Computed values

crystal; symmetry; system; method; electronic contribution to the dielectric constant as entered in AMSET
CdZnSb₂; Pca2₁; temperature: 600, bands: hse06, carriers: electrons, doping: 19; perturbation theory (r2SCAN); 21.5
Ag₂ZnSiTe₄; I4̄2m; temperature: 600, bands: hse06, carriers: holes, doping: 19; perturbation theory (r2SCAN); 9.8
As2Te3; P21/c; temperature: 300, bands: hse06, carriers: holes, doping: 19; perturbation theory (r2SCAN); 14.9
Sb₂Te₃ (diantimony tritelluride); P6₃mc; temperature: 600, bands: hse06, carriers: holes, doping: 19; perturbation theory (r2SCAN); 33.1
Ag2InAlTe4; I-4; temperature: 600, bands: hse06, carriers: holes, doping: 19; perturbation theory (r2SCAN); 8.5
PdSeS; Pca21; temperature: 900, bands: hse06, carriers: electrons, doping: 19; perturbation theory (r2SCAN); 13.7
Zn₂BiSb₃; P4₁; temperature: 600, bands: hse06, carriers: electrons, doping: 19; perturbation theory (r2SCAN); 14.1
La₃Au₃BiSb₃; R3c; temperature: 900, bands: hse06, carriers: holes, doping: 19; perturbation theory (r2SCAN); 24.1
SnGeSe₂; P2₁/c; temperature: 600, bands: hse06, carriers: electrons, doping: 19; perturbation theory (r2SCAN); 14.0
Au3AsS3; P-43m; -; perturbation theory (r2SCAN); 4.9
Si₂Te₃ (silicon sesquitelluride); C2/m; temperature: 900, bands: hse06, carriers: electrons, doping: 19; perturbation theory (r2SCAN); 7.1
AuAlSiTe₄; I4̄; temperature: 600, bands: hse06, carriers: holes, doping: 19; perturbation theory (r2SCAN); 10.3
Ag₂MgGeTe₄; I4̄2m; temperature: 600, bands: hse06, carriers: electrons, doping: 19; perturbation theory (r2SCAN); 10.3
RbBaYWO₆; P4/nmm; -; perturbation theory (r2SCAN); 4.3
GaSe₃; P1̄; temperature: 900, bands: hse06, carriers: holes, doping: 19; perturbation theory (r2SCAN); 6.8
K3HTe; Pm-3m; temperature: 900, bands: hse06, carriers: holes, doping: 19; perturbation theory (r2SCAN); 3.5